Simulation summary

According to HSE06, Na5Y4Si4O16F (#82) has a theoretical smallest direct gap of 6.73 eV. At the HSE06 level, Na7Al3O8 (P-1) shows a theoretical smallest direct gap of 4.59 eV. At the HSE06 level, AsTeI (#12) shows a theoretical smallest direct gap of 1.41 eV. According to HSE06, Cs2CuHCl6 (#139) has a theoretical smallest direct gap of 1.91 eV. At the HSE06 level, CuHgSeCl (#55) shows a theoretical smallest direct gap of 1.59 eV. According to r2SCAN+rVV10, Ag2PtBr6 (#12) has a theoretical smallest direct gap of 0.86 eV. At the r2SCAN level, La2(CN2)NBr (#65) shows a theoretical smallest direct gap of 2.62 eV. At the HSE06 level, CaV2O6 (C2/m) shows a theoretical smallest direct gap of 4.44 eV.